Calculated properties

crystal  case  theory  remark  theoretical thin-slab band gap including surface states before the reaction [eV]  theoretical thin-slab band gap including surface states at the transition state [eV]
a-SiO₂ surface with an areal OH density of 4.1 × 10¹⁴ cm⁻²  reaction O-H* + O-Ti(OEt)3* → (O)2Ti(OEt)2* + EtOH (later ligand exchange; following O-H* + Ti(OEt)4 → O-Ti(OEt)3* + EtOH; the grafted Ti is bonded to one O of the surface), 1.45 nm² supercell  r2SCAN+rVV10  one patch of a glass that a learned potential made  4.63  4.15